DFT results

crystal  symmetry  method  formation energy per atom [eV atom⁻¹]
KSnFI2  P21/m  LDA  -1.7